Computed values

Pt5Ge2 (space group C2/c) / hybrid DFT (HSE06) (remark: doubtful: it includes the strain energy of another functional's geometry) / energy of formation: -0.47 eV/atom
In2GeSTe2 (space group I4mm), (100) surface, 8.4 Å film / hybrid DFT (HSE06) / calculated smallest direct gap: 0.769 eV